| crystal | symmetry | case | theory | remark | result |
|---|---|---|---|---|---|
| tetragonal Al4Ca | I4/mmm, #139 | - | PBEsol | not checked against measurements | product ρλ of resistivity and mean free path (constant mean free path, along a) 14.4 ×10⁻¹⁶ Ω m²; product ρλ of resistivity and mean free path (constant mean free path, along c) 28.4 ×10⁻¹⁶ Ω m²; product ρλ of resistivity and mean free path (constant mean free path, averaged over directions) 17.2 ×10⁻¹⁶ Ω m² |
| rhombohedral Rh3InPbS2 | R-3m, #166 | r2SCAN-optimized geometry | r²SCAN + spin-orbit coupling | - | product ρλ of resistivity and mean free path (constant mean free path, along a) 40.7 ×10⁻¹⁶ Ω m²; product ρλ of resistivity and mean free path (constant mean free path, along c) 128 ×10⁻¹⁶ Ω m²; product ρλ of resistivity and mean free path (constant mean free path, from the conductivity's mean over directions) 52.6 ×10⁻¹⁶ Ω m² |
| orthorhombic CoSb2 | Pnnm, #58 | structure optimized with r2SCAN, axes chosen so that b > a > c | HSE06 | - | product ρλ of resistivity and mean free path (constant mean free path, along a) 39.7 ×10⁻¹⁶ Ω m²; product ρλ of resistivity and mean free path (constant mean free path, along b) 56.9 ×10⁻¹⁶ Ω m²; product ρλ of resistivity and mean free path (constant mean free path, along c) 12.8 ×10⁻¹⁶ Ω m²; product ρλ of resistivity and mean free path (constant mean free path, from the conductivity's mean over directions) 24.8 ×10⁻¹⁶ Ω m² |
| Au3Cd | Pm-3m | - | r²SCAN | not checked against measurements | product ρλ of resistivity and mean free path (constant mean free path) 8.81 ×10⁻¹⁶ Ω m² |
| orthorhombic Na3Cu4S4 | Pbam, #55 | structure optimized with r2SCAN, axes chosen so that b > a > c | HSE06 | - | product ρλ of resistivity and mean free path (constant mean free path, along a) 2970 ×10⁻¹⁶ Ω m²; product ρλ of resistivity and mean free path (constant mean free path, along b) 4310 ×10⁻¹⁶ Ω m²; product ρλ of resistivity and mean free path (constant mean free path, along c) 16.4 ×10⁻¹⁶ Ω m²; product ρλ of resistivity and mean free path (constant mean free path, from the conductivity's mean over directions) 48.7 ×10⁻¹⁶ Ω m² |
| tetragonal KAu4In2 | I4/mcm, #140 | r2SCAN-optimized geometry | HSE06 | - | product ρλ of resistivity and mean free path (constant mean free path, along a) 28.8 ×10⁻¹⁶ Ω m²; product ρλ of resistivity and mean free path (constant mean free path, along c) 10.6 ×10⁻¹⁶ Ω m²; product ρλ of resistivity and mean free path (constant mean free path, from the conductivity's mean over directions) 18.3 ×10⁻¹⁶ Ω m² |
| TaNi2Te2 | Pnma | r2SCAN structure, axes b < a < c | HSE06 | without dispersion, so weakly bound layers or chains may lie too far apart | product ρλ of resistivity and mean free path (constant mean free path, along a) 15.0 ×10⁻¹⁶ Ω m²; product ρλ of resistivity and mean free path (constant mean free path, along b) 15.9 ×10⁻¹⁶ Ω m²; product ρλ of resistivity and mean free path (constant mean free path, along c) 1480 ×10⁻¹⁶ Ω m²; product ρλ of resistivity and mean free path (constant mean free path, from the conductivity's mean over directions) 23.0 ×10⁻¹⁶ Ω m² |
| rhombohedral BaCu4As2 | R-3m, #166 | r2SCAN-optimized geometry | r²SCAN + spin-orbit coupling | - | product ρλ of resistivity and mean free path (constant mean free path, along a) 29.7 ×10⁻¹⁶ Ω m²; product ρλ of resistivity and mean free path (constant mean free path, along c) 42.6 ×10⁻¹⁶ Ω m²; product ρλ of resistivity and mean free path (constant mean free path, from the conductivity's mean over directions) 33.0 ×10⁻¹⁶ Ω m² |
| tetragonal SrRu2As2 | I4/mmm, #139 | r2SCAN-optimized geometry | r²SCAN + spin-orbit coupling | - | product ρλ of resistivity and mean free path (constant mean free path, along a) 22.6 ×10⁻¹⁶ Ω m²; product ρλ of resistivity and mean free path (constant mean free path, along c) 23.7 ×10⁻¹⁶ Ω m²; product ρλ of resistivity and mean free path (constant mean free path, from the conductivity's mean over directions) 23.0 ×10⁻¹⁶ Ω m² |
| Ta3AlC2 MAX phase | - | - | LAK | not checked against measurements | product ρλ of resistivity and mean free path (constant mean free path, along a) 80.2 ×10⁻¹⁶ Ω m²; product ρλ of resistivity and mean free path (constant mean free path, along c) 108 ×10⁻¹⁶ Ω m²; product ρλ of resistivity and mean free path (constant mean free path, averaged over directions) 87.8 ×10⁻¹⁶ Ω m² |
| Heusler Ni2ZrGa | Fm-3m, #225 | r2SCAN-optimized geometry | LAK | the lattice has imaginary phonons at 295 K in one or more functionals | product ρλ of resistivity and mean free path (constant mean free path) 10.4 ×10⁻¹⁶ Ω m² |
| hexagonal YAgPb | P-62m, #189 | r2SCAN-optimized geometry | r²SCAN | - | product ρλ of resistivity and mean free path (constant mean free path, along a) 160 ×10⁻¹⁶ Ω m²; product ρλ of resistivity and mean free path (constant mean free path, along c) 68.1 ×10⁻¹⁶ Ω m²; product ρλ of resistivity and mean free path (constant mean free path, from the conductivity's mean over directions) 111 ×10⁻¹⁶ Ω m² |
| MnP-type MoAs | Pnma | r2SCAN structure, axes b < a < c | PBEsol | - | product ρλ of resistivity and mean free path (constant mean free path, along a) 14.5 ×10⁻¹⁶ Ω m²; product ρλ of resistivity and mean free path (constant mean free path, along b) 16.8 ×10⁻¹⁶ Ω m²; product ρλ of resistivity and mean free path (constant mean free path, along c) 26.1 ×10⁻¹⁶ Ω m²; product ρλ of resistivity and mean free path (constant mean free path, from the conductivity's mean over directions) 18.0 ×10⁻¹⁶ Ω m² |
| tetragonal Ta3B2 | P4/mbm, #127 | r2SCAN-optimized geometry | r²SCAN + spin-orbit coupling | - | product ρλ of resistivity and mean free path (constant mean free path, along a) 18.9 ×10⁻¹⁶ Ω m²; product ρλ of resistivity and mean free path (constant mean free path, along c) 11.5 ×10⁻¹⁶ Ω m²; product ρλ of resistivity and mean free path (constant mean free path, from the conductivity's mean over directions) 15.5 ×10⁻¹⁶ Ω m² |
| CaCu5-type LaCu5 | - | r2SCAN-optimized geometry | r²SCAN | - | product ρλ of resistivity and mean free path (constant mean free path, along a) 13.6 ×10⁻¹⁶ Ω m²; product ρλ of resistivity and mean free path (constant mean free path, along c) 6.64 ×10⁻¹⁶ Ω m²; product ρλ of resistivity and mean free path (constant mean free path, from the conductivity's mean over directions) 10.1 ×10⁻¹⁶ Ω m² |
| tetragonal PdO | P42/mmc | r2SCAN structure | r²SCAN + spin-orbit coupling | it has a gap, or nearly one, in some functional, so may be no metal | product ρλ of resistivity and mean free path (constant mean free path, along a) 65.9 ×10⁻¹⁶ Ω m²; product ρλ of resistivity and mean free path (constant mean free path, along c) 88.5 ×10⁻¹⁶ Ω m²; product ρλ of resistivity and mean free path (constant mean free path, from the conductivity's mean over directions) 72.1 ×10⁻¹⁶ Ω m² |